First-principles data

formula  space group  method  result
SrPt2InSb  P2_1/m, #11  r2SCAN  number of electrons in occupied 5s states per Sb atom 1.7; Sb 5s-band center vs. EF (occupied states) -10.10 eV; number of electrons in occupied 5p states per Sb atom 3.6; Sb 5p-band center vs. EF (occupied states) -3.94 eV
Sc5Rh3  Cmmm, #65  r2SCAN  hyperbolic spectral bandwidth Δ(ħω) 0.00 eV; absorptive part ε2 of the interband dielectric function averaged from 800 to 2500 nm 43
La12Co6Cu  Im-3, #204  r2SCAN + SOC  orbital magnetic moment of lanthanum with spins along c -0.003 μ_B; orbital magnetic moment of cobalt with spins along c 0.038 μ_B; La orbital moment for magnetization along the a axis -0.002 μ_B; Co orbital moment for magnetization along the a axis 0.038 μ_B
CrNi14Pt  P4/mmm, #123  r2SCAN  resistivity–mean free path product along the worst axis 8.73 ×10⁻¹⁶ Ω m²; spin polarisation of the current 25 %